PtGe [F-43m] by GGA-PBEsol => density ρ 10.39 g cm⁻³, average distance from each atom to its closest neighbor 2.404 Å, lattice parameter a 5.552 Å, mean bond length between the Pt site and its 4 nearest neighbours 2.404 Å
ordered Cd2Sb3I0.5Cl0.5 [C2, #5] by r²SCAN => density ρ 5.550 g cm⁻³, average distance from each atom to its closest neighbor 2.782 Å, lattice parameter a 8.799 Å, cell parameter along the b axis 10.47 Å, unit-cell edge length c 8.889 Å, conventional-cell β 101.2 degrees
ordered SrHf0.5Zr0.5O3 [P4/m, #83] by GGA-PBE => density ρ 6.372 g cm⁻³, average distance from each atom to its closest neighbor 2.200 Å, lattice parameter a 5.802 Å, unit-cell edge length c 4.187 Å, mean bond length between the Zr site and its 6 nearest neighbours 2.102 Å
L12 Pd3V by GGA-PBE (remark: not the ground state) => density ρ 10.39 g cm⁻³, average distance from each atom to its closest neighbor 2.756 Å, lattice parameter a 3.897 Å, mean bond length between the V site and its 12 nearest neighbours 2.756 Å
W4PBr [P4mm, #99] by rev-vdW-DF2 => density ρ 13.29 g cm⁻³, average distance from each atom to its closest neighbor 2.688 Å, lattice parameter a 3.176 Å, unit-cell edge length c 10.48 Å, mean bond length between the Br site and its 13 nearest neighbours 3.242 Å
In2B4N5P [P3m1] by rev-vdW-DF2 => density ρ 4.575 g cm⁻³, average distance from each atom to its closest neighbor 1.861 Å, lattice parameter a 2.737 Å, unit-cell edge length c 20.92 Å, mean bond length between the In site and its 3 nearest neighbours 2.303 Å
ordered MgS0.125Se0.5Te0.375 [P3m1, #156] by GGA-PBE => density ρ 3.308 g cm⁻³, average distance from each atom to its closest neighbor 2.620 Å, lattice parameter a 4.359 Å, unit-cell edge length c 28.22 Å, mean bond length between the Mg site and its 4 nearest neighbours 2.666 Å
AlGaInSb3 [Imm2, #44] by GGA-PBEsol => density ρ 5.189 g cm⁻³, average distance from each atom to its closest neighbor 2.692 Å, lattice parameter a 4.427 Å, cell parameter along the b axis 4.433 Å, unit-cell edge length c 18.81 Å, mean bond length between the Sb site and its 4 nearest neighbours 2.715 Å
GePb3C4 [R3m, #160] by GGA-PBEsol => density ρ 9.376 g cm⁻³, average distance from each atom to its closest neighbor 2.091 Å, lattice parameter a 3.206 Å, unit-cell edge length c 44.31 Å, mean first-shell distance at the Pb site 2.256 Å
copper monotelluride [F-43m, #216] by GGA-PBEsol => density ρ 6.533 g cm⁻³, average distance from each atom to its closest neighbor 2.508 Å, lattice parameter a 5.792 Å, mean bond length between the Te site and its 4 nearest neighbours 2.508 Å; vs observed: CuTe (orthorhombic, Pmmn): density = 7.09 g/cm³ (298 K)
hafnium ditelluride [P-3m1, #164] by PBE+D3(BJ) => density ρ 8.408 g cm⁻³, average distance from each atom to its closest neighbor 2.870 Å, lattice parameter a 3.883 Å, unit-cell edge length c 6.561 Å, mean bond length between the Te site and its 3 nearest neighbours 2.870 Å; vs observed: a = 3.95, c = 6.69 Å (1T)
HgMnTe2 [Cm] by GGA-PBEsol => density ρ 6.703 g cm⁻³, average distance from each atom to its closest neighbor 2.697 Å, lattice parameter a 7.691 Å, cell parameter along the b axis 4.530 Å, unit-cell edge length c 7.694 Å, conventional-cell β 109.2 degrees
Na2H2NCl [Pm, #6] by GGA-PBE => density ρ 1.913 g cm⁻³, average distance from each atom to its closest neighbor 1.782 Å, lattice parameter a 3.960 Å, cell parameter along the b axis 3.009 Å, unit-cell edge length c 7.175 Å, conventional-cell β 98.20 degrees
NbLaPb2O6 [Pmm2, #25] by r2SCAN+rVV10 => density ρ 7.235 g cm⁻³, average distance from each atom to its closest neighbor 2.082 Å, lattice parameter a 3.982 Å, cell parameter along the b axis 7.968 Å, unit-cell edge length c 5.369 Å, mean bond length between the La site and its 5 nearest neighbours 2.318 Å
MgCd2SSe2 [I-4m2, #119] by GGA-PBE => density ρ 4.418 g cm⁻³, average distance from each atom to its closest neighbor 2.587 Å, lattice parameter a 4.276 Å, unit-cell edge length c 18.06 Å, mean bond length between the Mg site and its 4 nearest neighbours 2.594 Å
ZnMn3N [Pm-3m, #221] by GGA-PBEsol => density ρ 7.810 g cm⁻³, average distance from each atom to its closest neighbor 2.020 Å, lattice parameter a 3.731 Å, mean bond length between the Zn site and its 12 nearest neighbours 2.638 Å; vs observed: a = 3.9 Å (cubic, 298 K)
TiWS2Se2 [P-6m2, #187] by PBE+D3(BJ) => density ρ 6.581 g cm⁻³, average distance from each atom to its closest neighbor 2.477 Å, lattice parameter a 3.271 Å, unit-cell edge length c 12.36 Å, mean bond length between the Ti site and its 6 nearest neighbours 2.520 Å
CuBa2Te3 [P-6, #174] by GGA-PBE => density ρ 4.027 g cm⁻³, average distance from each atom to its closest neighbor 2.825 Å, lattice parameter a 8.069 Å, unit-cell edge length c 5.274 Å, mean first-shell distance at the Te site 2.518 Å
cubic Ag2O [Pn-3m], -1.6% biaxial strain in the (001) plane by GGA-PBEsol => density ρ 7.408 g cm⁻³, average distance from each atom to its closest neighbor 2.037 Å, smallest first-neighbour distance of oxygen 2.037 Å, d_max from O to its first coordination shell 2.037 Å, perpendicular strain ε⊥ along the (001) normal 3.120 %; vs observed: unstrained Ag2O (cubic, Pn-3m): density = 7.22 g/cm³ (298 K)
tin nitride [I-43d, #220] by GGA-PBE => density ρ 6.393 g cm⁻³, average distance from each atom to its closest neighbor 2.076 Å, lattice parameter a 7.538 Å, mean bond length between the Sn site and its 4 nearest neighbours 2.076 Å; vs observed: Sn3N4 (γ, spinel, Fd-3m): density = 7.42 g/cm³
ordered ZnS0.6Se0.4 [R3m, #160] by GGA-PBE => density ρ 4.483 g cm⁻³, average distance from each atom to its closest neighbor 2.380 Å, lattice parameter a 3.932 Å, unit-cell edge length c 48.21 Å, mean bond length between the Zn site and its 4 nearest neighbours 2.410 Å
Sn3SrBa2O9 [P-3m1, #164] by GGA-PBE => density ρ 6.615 g cm⁻³, average distance from each atom to its closest neighbor 2.249 Å, lattice parameter a 5.890 Å, unit-cell edge length c 7.206 Å, mean bond length between the Sn site and its 6 nearest neighbours 2.082 Å
TaNbV4 [F-43m] by GGA-PBEsol => density ρ 9.015 g cm⁻³, average distance from each atom to its closest neighbor 2.639 Å, lattice parameter a 7.060 Å, mean bond length between the V site and its 6 nearest neighbours 2.496 Å
nickel(II) sulfide [P42/mmc, #131] by GGA-PBEsol => density ρ 4.934 g cm⁻³, average distance from each atom to its closest neighbor 2.170 Å, lattice parameter a 3.275 Å, unit-cell edge length c 5.697 Å, mean bond length between the Ni site and its 4 nearest neighbours 2.170 Å; vs observed: NiS (millerite, R3m): density = 5.374 g/cm³ (at STP)
In7P5As2 [C2, #5], C2 order with 52% unlike pairs by r²SCAN => density ρ 4.962 g cm⁻³, average distance from each atom to its closest neighbor 2.570 Å, lattice parameter a 13.33 Å, cell parameter along the b axis 5.964 Å, unit-cell edge length c 9.427 Å, conventional-cell β 98.14 degrees
Ni2PAs [Amm2], Amm2 order with 61% unlike pairs by GGA-PBEsol => density ρ 7.120 g cm⁻³, average distance from each atom to its closest neighbor 2.358 Å, lattice parameter a 4.907 Å, cell parameter along the b axis 3.500 Å, unit-cell edge length c 18.19 Å
Mg3MnZn2O6 [P3m1], P3m1 order with 12% unlike pairs by GGA-PBEsol => density ρ 4.069 g cm⁻³, average distance from each atom to its closest neighbor 1.981 Å, lattice parameter a 3.280 Å, unit-cell edge length c 31.06 Å
SnZrSrBaO6 [Pmmm, #47] by GGA-PBEsol => density ρ 6.260 g cm⁻³, average distance from each atom to its closest neighbor 2.228 Å, lattice parameter a 4.147 Å, cell parameter along the b axis 5.820 Å, unit-cell edge length c 5.834 Å, mean bond length between the Sn site and its 6 nearest neighbours 2.058 Å
In2B2N3P [P3m1, #156] by PBE+D3(BJ) => density ρ 5.123 g cm⁻³, average distance from each atom to its closest neighbor 2.003 Å, lattice parameter a 2.700 Å, unit-cell edge length c 16.65 Å, mean first-shell distance at the In site 2.531 Å
AlLuBi2O6 [R3, #146] by GGA-PBE => density ρ 7.317 g cm⁻³, average distance from each atom to its closest neighbor 2.016 Å, lattice parameter a 5.409 Å, unit-cell edge length c 19.24 Å, mean bond length between the Bi site and its 6 nearest neighbours 2.874 Å
AlCsBrF2 [Imm2, #44] by GGA-PBE => density ρ 2.947 g cm⁻³, average distance from each atom to its closest neighbor 2.226 Å, lattice parameter a 9.237 Å, cell parameter along the b axis 9.409 Å, unit-cell edge length c 7.203 Å, mean bond length between the Al site and its 4 nearest neighbours 2.290 Å
Al4Rh3 [I4/mmm, #139] by GGA-PBEsol => density ρ 6.779 g cm⁻³, average distance from each atom to its closest neighbor 2.528 Å, lattice parameter a 4.113 Å, unit-cell edge length c 12.06 Å, mean first-shell distance at the Rh site 2.611 Å